Computed values

compound  case  theory  remark  result
a-Ga2O3–HfO2 (88.7 mol% Ga2O3, 11.3 mol% HfO2)  -  r2SCAN+rVV10  a learned potential made the glass  dielectric constant (electronic part) 3.67; static dielectric constant 12.2
Zr56Ir14Si5B25 amorphous alloy (at.%)  -  r²SCAN  a learned potential made the glass  harmonic vibrational heat capacity per unit mass at 100 K 0.160 kJ/(kg K); harmonic vibrational heat capacity per unit mass at 150 K 0.206 kJ/(kg K); harmonic vibrational heat capacity per unit mass at 200 K 0.233 kJ/(kg K); harmonic vibrational heat capacity per unit mass at 250 K 0.252 kJ/(kg K); harmonic vibrational heat capacity per unit mass at 300 K 0.264 kJ/(kg K); harmonic vibrational heat capacity per unit mass at 400 K 0.279 kJ/(kg K)
a-Ge17Si14Te12Se57 (at.%)  -  r2SCAN+rVV10  a learned potential made the glass; this method failed its lab check; its conductivities tend to be low  diffuson thermal conductivity (Allen-Feldman) at 300 K 0.131 W/(m K); heat diffusivity at 300 K 0.110 mm²/s
a-La2O3–SiO2 (48.1 mol% La2O3, 51.9 mol% SiO2)  -  r²SCAN  a learned potential made the glass  form. energy -3.472 eV atom⁻¹
Si30W70 amorphous alloy  -  r²SCAN  a learned potential made the glass  mass per unit volume 15.0 g/cc
a-SnO2–ZnO–GeO2 (74 mol% SnO2, 17 mol% ZnO, 9 mol% GeO2)  -  r2SCAN+rVV10  a learned potential made the glass; this method failed its lab check; its conductivities tend to be low  diffuson thermal conductivity (Allen-Feldman) at 300 K 0.777 W/(m K); heat diffusivity at 300 K 0.315 mm²/s
a-SnO2–Al2O3 (84.4 mol% SnO2, 15.6 mol% Al2O3)  -  r2SCAN+rVV10  a learned potential made the glass  mass per unit volume 5.92 g/cc
a-As5Te32Se63 (at.%)  -  r2SCAN+rVV10  a learned potential made the glass  harmonic vibrational heat capacity per unit mass at 500 K 0.261 kJ/(kg K); harmonic vibrational heat capacity per unit mass at 600 K 0.262 kJ/(kg K)
a-TiO2–Nb2O5–PbO–La2O3 (47.5 mol% TiO2, 13.7 mol% Nb2O5, 27.5 mol% PbO, 11.2 mol% La2O3)  -  r2SCAN with HSE06's shift  a learned potential made the glass  calculated Tauc gap energy ET 3.811 eV; n (λ = 633 nm) 2.248
a-In16Ge18Se37S29 (at.%)  -  r2SCAN+rVV10  a learned potential made the glass; this method failed its lab check; its conductivities tend to be low  Allen-Feldman thermal conductivity at 100 K 0.149 W/(m K); Allen-Feldman thermal conductivity at 150 K 0.161 W/(m K); Allen-Feldman thermal conductivity at 200 K 0.167 W/(m K); Allen-Feldman thermal conductivity at 250 K 0.170 W/(m K); Allen-Feldman thermal conductivity at 400 K 0.173 W/(m K); Allen-Feldman thermal conductivity at 500 K 0.174 W/(m K)
a-Ta2O5–Bi2O3–SiO2 (57.8 mol% Ta2O5, 14.7 mol% Bi2O3, 27.6 mol% SiO2)  -  r2SCAN+rVV10  a learned potential made the glass; this method failed its lab check; its conductivities tend to be low  Allen-Feldman thermal conductivity at 600 K 0.734 W/(m K)
a-Ga30Sn6Te64 (at.%)  -  r2SCAN with HSE06's shift  a learned potential made the glass  n (λ = 1550 nm) 3.857
a-HfO2–TiO2–ZrO2–Al2O3 (61.5 mol% HfO2, 24 mol% TiO2, 10.4 mol% ZrO2, 4.2 mol% Al2O3)  -  r²SCAN  a learned potential made the glass  static dielectric constant 21.083
a-Sb43S57 (at.%)  -  r2SCAN+rVV10  a learned potential made the glass; this method failed its lab check; its conductivities tend to be low  diffuson thermal conductivity (Allen-Feldman) at 300 K 0.205 W/(m K); heat diffusivity at 300 K 0.149 mm²/s
a-Si0.65La0.35O0.48N0.9  -  r2SCAN+rVV10  a learned potential made the glass  harmonic vibrational heat capacity per unit mass at 100 K 0.169 kJ/(kg K); harmonic vibrational heat capacity per unit mass at 150 K 0.256 kJ/(kg K); harmonic vibrational heat capacity per unit mass at 200 K 0.330 kJ/(kg K); harmonic vibrational heat capacity per unit mass at 250 K 0.392 kJ/(kg K); harmonic vibrational heat capacity per unit mass at 300 K 0.442 kJ/(kg K); harmonic vibrational heat capacity per unit mass at 400 K 0.515 kJ/(kg K)
amorphous Si30Ge12Te58  -  r2SCAN+rVV10  a learned potential made the glass; this method failed its lab check; its conductivities tend to be low  Allen-Feldman thermal conductivity at 100 K 0.116 W/(m K); Allen-Feldman thermal conductivity at 150 K 0.122 W/(m K); Allen-Feldman thermal conductivity at 200 K 0.125 W/(m K); Allen-Feldman thermal conductivity at 250 K 0.126 W/(m K); Allen-Feldman thermal conductivity at 400 K 0.128 W/(m K); Allen-Feldman thermal conductivity at 500 K 0.129 W/(m K)
a-Ga13Ge11Te76 (at.%)  -  r2SCAN+D3  a learned potential made the glass  form. energy -0.041 eV atom⁻¹
a-In2O3-ZnO (molar ratio 33.3:66.7)  -  r2SCAN+rVV10  a learned potential made the glass  minimum thermal conductivity κ_min at 300 K from the Cahill model 0.90 W/(m K); Cahill-Pohl minimum thermal conductivity at high temperature 1.0 W/(m K); longitudinal speed of sound 5.02 km s⁻¹; transverse elastic wave velocity 2.44 km s⁻¹
a-Al2O3–HfO2–Lu2O3 (63.8 mol% Al2O3, 27.6 mol% HfO2, 8.6 mol% Lu2O3)  -  r2SCAN+rVV10  a learned potential made the glass  density (d) 5.117 g/cc; tensile modulus 141.645 GPa; mean cationic coordination number ⟨CN⟩ 4.991; mean nearest-neighbour bond distance 1.922 Å; energy of formation from the elements -3.363 eV atom⁻¹
a-B10C45H45 (density 2.194 g/cm³)  -  r2SCAN+rVV10  a learned potential made the glass; the glass is under strong stress; this method failed its lab check; its conductivities tend to be low  Allen-Feldman thermal conductivity at 100 K 0.410 W/(m K); Allen-Feldman thermal conductivity at 150 K 0.701 W/(m K); Allen-Feldman thermal conductivity at 200 K 0.957 W/(m K); Allen-Feldman thermal conductivity at 250 K 1.17 W/(m K); Allen-Feldman thermal conductivity at 400 K 1.63 W/(m K); Allen-Feldman thermal conductivity at 500 K 1.82 W/(m K)
a-SiO2–B2O3 (92.5 mol% SiO2, 7.5 mol% B2O3)  -  r2SCAN+rVV10  a learned potential made the glass  minimum thermal conductivity κ_min at 300 K from the Cahill model 1.0 W/(m K); Cahill-Pohl minimum thermal conductivity at high temperature 1.1 W/(m K); longitudinal speed of sound 5.55 km s⁻¹; transverse elastic wave velocity 3.34 km s⁻¹
amorphous Si84Ta16 oxynitride with 26% N  -  a learned potential  -  mass per unit volume 3.406 g/cc; atomic number density 71.879 atoms/nm³; mean cationic coordination number 4.150
a-Bi2O3–Nb2O5 (59 mol% Bi2O3, 41 mol% Nb2O5)  -  r2SCAN+rVV10  a learned potential made the glass  harmonic vibrational heat capacity per unit mass at 500 K 0.344 kJ/(kg K); harmonic vibrational heat capacity per unit mass at 600 K 0.354 kJ/(kg K)
a-Ta2O5–Y2O3–ZrO2 (75.5 mol% Ta2O5, 13.2 mol% Y2O3, 11.3 mol% ZrO2)  -  r2SCAN+rVV10  a learned potential made the glass  average Born effective charge of O -2.41 e; average Born effective charge of Ta 5.87 e; average Born effective charge of Y 4.25 e; average Born effective charge of Zr 5.37 e
a-B67H24N9 (density 1.426 g/cm³)  -  r2SCAN with HSE06's shift  a learned potential made the glass; this method failed a lab check: refractive index  n (λ = 633 nm) 2.246
a-As14Sb25Se61 (at.%)  -  r2SCAN+rVV10  a learned potential made the glass  harmonic vibrational heat capacity per unit mass at 100 K 0.209 kJ/(kg K); harmonic vibrational heat capacity per unit mass at 150 K 0.242 kJ/(kg K); harmonic vibrational heat capacity per unit mass at 200 K 0.257 kJ/(kg K); harmonic vibrational heat capacity per unit mass at 250 K 0.264 kJ/(kg K); harmonic vibrational heat capacity per unit mass at 300 K 0.269 kJ/(kg K); harmonic vibrational heat capacity per unit mass at 400 K 0.274 kJ/(kg K)
a-ZnO–Ga2O3–WO3 (83 mol% ZnO, 6.4 mol% Ga2O3, 10.6 mol% WO3)  -  r2SCAN+rVV10  a learned potential made the glass  dielectric constant (electronic part) 4.09; static dielectric constant 15.7
a-TiO2–La2O3 (77.3 mol% TiO2, 22.7 mol% La2O3)  -  r2SCAN+rVV10  a learned potential made the glass  average Born effective charge of La 4.41 e; average Born effective charge of O -2.53 e; average Born effective charge of Ti 4.70 e
amorphous Hf55Si34Al11 oxide  -  r2SCAN+rVV10  a learned potential made the glass  minimum thermal conductivity κ_min at 300 K from the Cahill model 0.92 W/(m K); Cahill-Pohl minimum thermal conductivity at high temperature 1.0 W/(m K); longitudinal speed of sound 4.77 km s⁻¹; transverse elastic wave velocity 2.63 km s⁻¹
a-O60Sr20Ti20  Ge(Ti) defect  HSE  this method missed its lab check; a learned potential made the glass; only 3 of 6 sites gave a value  σ of the vertical level E − EV over sites, q = +1 → 0 0.16 eV
Fe70Cr15B15 amorphous alloy (at.%)  -  r²SCAN  a learned potential made the glass  harmonic vibrational heat capacity per unit mass at 100 K 0.240 kJ/(kg K); harmonic vibrational heat capacity per unit mass at 150 K 0.339 kJ/(kg K); harmonic vibrational heat capacity per unit mass at 200 K 0.395 kJ/(kg K); harmonic vibrational heat capacity per unit mass at 250 K 0.429 kJ/(kg K); harmonic vibrational heat capacity per unit mass at 300 K 0.450 kJ/(kg K); harmonic vibrational heat capacity per unit mass at 400 K 0.475 kJ/(kg K)
a-ZnO–SnO2–Ga2O3 (43.3 mol% ZnO, 39.8 mol% SnO2, 17 mol% Ga2O3)  -  r2SCAN with HSE06's shift  a learned potential made the glass  n (λ = 633 nm) 2.027